First-principles data

RbTlGeCl<sub>5</sub>Br [No. 44] / rev-vdW-DF2 / calculated min. direct gap 1.094 eV
CoAsO<sub>4</sub> [No. 12], -2.4% equibiaxial strain in (100) / HSE06+D3(BJ) / calculated min. direct gap 4.805 eV / strain energy per atom 21.98 meV/atom / average in-plane normal stress (+ tensile, − compressive) -15.14 GPa
MgHg2Zn3S6 [P3m1], at 2 GPa / r²SCAN+D4 / calculated min. direct gap 1.323 eV
cesium tin bromide [No. 140] / PBEsol0 / calculated min. direct gap 1.514 eV
platinum diphosphide [No. 205], in the unit cell of PtAs<sub>2</sub> / DFT-LDA / calculated min. direct gap 1.095 eV
Rb<sub>2</sub>CaMgF<sub>6</sub> [No. 225] / HSE / calculated min. direct gap 9.224 eV
ordered Sn<sub>0.25</sub>Si<sub>0.75</sub> [No. 156], +0.75% equibiaxial strain in (0001) / B1WC (remark: doubtful) / calculated min. direct gap 0.754 eV
ordered Cs<sub>2</sub>AuP<sub>0.5</sub>As<sub>0.5</sub> [No. 38] / HISS / calculated min. direct gap 1.645 eV
Mg<sub>2</sub>Nb<sub>2</sub>O<sub>7</sub> [No. 12] / vdW-DF-cx / calculated min. direct gap 3.454 eV
MgZrIrIn [No. 216], -3% [110] uniaxial strain / HISS / calculated min. direct gap 1.938 eV
Na<sub>2</sub>AgAsSe<sub>4</sub> [No. 82], in the unit cell of Na<sub>2</sub>AgAsS<sub>4</sub> / HSE / calculated min. direct gap 1.205 eV
FrLaO<sub>2</sub> [No. 194], in the unit cell of FrYO<sub>2</sub> / HSE03+SOC / calculated min. direct gap 3.700 eV
LaCu<sub>2</sub>InO<sub>4</sub> [No. 164] / AM05 / calculated min. direct gap 0.554 eV
ZnN<sub>6</sub> [No. 14], +1% equibiaxial strain in (001) / HSE06+D3(BJ) / calculated min. direct gap 5.310 eV
Li<sub>2</sub>TlGaTe<sub>4</sub> [No. 82], under uniaxial strain of +2% in the [001] direction, other dimensions fixed / r²SCAN0 / calculated min. direct gap 2.470 eV
HfSn3SSe7 [P3m1] / TASK / calculated min. direct gap 1.704 eV